Simulation summary

Within r²SCAN, CoPt<sub>2</sub>Cu<sub>2</sub> (R-3m) is found to have a density of states within about 0.2 eV of the Fermi level of 0.675 states/eV per atom, a spin polarisation near the Fermi level of -48.25 %, a shear modulus (Hill average) of 82.28 GPa, a Young's modulus (Hill average) of 217.7 GPa, an elastic constant C11 of 361.1 GPa and an elastic constant C12 of 143.3 GPa.
The (100) surface of Ag2Zn2Sn (P4/mbm) (7.8 Å film) was studied in GGA-PBEsol (remark: doubtful), where its density of states within about 0.2 eV of the Fermi level equals 0.328 states/eV per atom.